Computed values

In6PSb2As3 (space group #5) | LDA (remark: doubtful: it includes the strain energy of another functional's geometry) | ΔE_mix vs. C222 In6PAs5 and C222 In6PSb5: 10.70 meV/atom
In6PSb4As (space group #5) | LDA (remark: doubtful: it includes the strain energy of another functional's geometry) | ΔE_mix vs. C222 In6PAs5 and C222 In6PSb5: 2.550 meV/atom